First-principles data

gold (Au) (Fm3̄m, no. 225), slip by 1/2[11̄0] on the (111) plane / DFT-r2SCAN / slip vector length: 2.916 Å
Si (Fd-3m), slip by 1/2[1-10] on (111), in the shuffle set, under 2% compressive biaxial strain in the plane / DFT-r2SCAN / slip vector length: 3.773 Å
germanium dioxide (GeO₂) (P4₂/mnm, no. 136), [101̄](101) slip, between atomic planes 0.74 Å apart / DFT-r2SCAN / slip vector length: 5.263 Å
titanium nitride (TiN) (Fm3̄m, no. 225), slip by 1/2[11̄0] on the (110) plane, under 3% tensile strain along the plane's normal, counting the work against that constant stress / DFT-r2SCAN / slip vector length: 2.993 Å
titanium dioxide (TiO₂) (P4₂/mnm, no. 136), [110](001) slip, between atomic planes 1.48 Å apart / DFT-r2SCAN / slip vector length: 6.500 Å
silicon carbide (SiC) (P6₃mc, no. 186), slip by 1/3[11̄00] on the (0001) plane, in the glide set / DFT-r2SCAN / slip vector length: 1.776 Å
gallium phosphide (GaP) (F4̄3m, no. 216), slip by 1/6[112̄] on the (111) plane, in the glide set, under 3% compressive strain along the plane's normal, counting the work against that constant stress / DFT-r2SCAN / slip vector length: 2.226 Å
boron arsenide (BAs) (F4̄3m, no. 216), slip by 1/2[11̄0] on the (111) plane, in the shuffle set, with 2×10²⁰ free holes per cm³ / DFT-r2SCAN / slip vector length: 3.383 Å